Computed values

crystal & space group & method & remark & formation energy from the elements [eV/atom] & experiment \\
\hline
monoclinic AuP2SbSe6 & No. 5 & DFT-LDA & doubtful: it includes the strain energy of another functional's geometry & -0.01 & - \\
fluorite-type cobalt disilicide & - & SCAN & doubtful: it includes the strain energy of another functional's geometry & -0.40 & formation enthalpy = -24.6 kcal/mol (298 K) \\
hexagonal molybdenum monoarsenide (MoAs) & No. 194 & r2SCAN+rVV10 & doubtful: it includes the strain energy of another functional's geometry & -0.24 & - \\
Sr2NbPbO6 & P4/mmm & DFT (PBEsol) & - & -2.36 & - \\
orthorhombic ordered Ta0.6Nb0.4N & No. 38 & DFT (PBEsol) & - & -1.33 & - \\
orthorhombic CdSn3O4 & No. 25 & MACE-MPA-0 (machine-learned potential) & doubtful: it includes the strain energy of another functional's geometry & -1.26 & - \\
Ti7Nb & Im-3m & MACE-MPA-0 (machine-learned potential) & - & 0.08 & - \\
orthorhombic nickel monogermanide & - & r2SCAN meta-GGA & doubtful: it includes the strain energy of another functional's geometry & -0.28 & - \\
cubic cobalt(II,III) sulfide (Co3S4) & No. 227 & DFT-LDA & doubtful: it includes the strain energy of another functional's geometry & -0.69 & formation enthalpy = -359.2 kJ/mol (298 K) \\
hexagonal Ni2PBr & No. 187 & r2SCAN meta-GGA & - & -0.24 & - \\
CuScSn2O6 & R3 & AM05 & doubtful: it includes the strain energy of another functional's geometry & -1.80 & - \\
Nb2O5 & P2/m & MACE-MPA-0+D3(BJ) (machine-learned potential) & doubtful & -2.68 & formation enthalpy = -454 kcal/mol, or -2.812 eV/atom (high-temperature form, 298 K) \\
trigonal PbSi2C3 & No. 156 & MACE-MPA-0 (machine-learned potential) & - & 0.45 & - \\
hexagonal Nb10Cr3Si & No. 194 & DFT (PBE) & - & 0.08 & - \\
rhombohedral MoCu & No. 166 & r2SCAN+rVV10 & - & 0.38 & - \\
trigonal HfSnS4 & No. 156 & PBE+D3(BJ) & - & -1.11 & - \\